Simulation summary

Compound; System; Theory; Remark; Result
Si3N4 with an amorphous structure; reaction Si-N + H2 → Si-H + H-N of one molecule with one Si-N bond, at one 1.79 Å bond picked for a low transition state, with the attacked Si bonded to 4 N, and the leaving N to 3 Si at angles of 108° and 123° to the bond, in the product; r²SCAN+rVV10; a learned potential made the glass; "distance of the departing nitrogen atom from the attacked silicon atom 2.59 angstrom; separation between the Si under attack and the incoming molecule's attacking H 1.46 angstrom; distance between the attacking H of the molecule and the transferred H 2.04 angstrom; internuclear distance r from the migrating H to the leaving-group N 1.03 angstrom"
gaseous Ga(acac)2⁺; singlet, cation of: bis(acetylacetonato)gallium; ωB97X-D3(BJ); -; "distance from the gallium centre to a ligand oxygen atom 1.839 angstrom; smallest O–Ga–O bond angle 101 °; ∠(O–Ga–O)_max 114 °"
gaseous AsBr2; name: arsenic dibromide; ωB97M-V without VV10//ωB97X-D3(BJ); not checked against measurements; α_iso (static, electronic) 11.4 Å³
a-SiO2 slab with 4.1 surface OH per nm²; "HfCl4 adsorbed on a full inhibitor layer of bis(dimethylamino)dimethylsilane (bound by SiMe2(NMe2)2 + H* → SiC4H12N* + C2H7N; 2.1 per nm²), 1.45 nm² cell"; optB88-vdW//r²SCAN+rVV10; "not checked against measurements; one patch of a glass that a learned potential made; the slab has a lower form"; ΔE_ads for the molecularly adsorbed state (negative = stable) -1.00 eV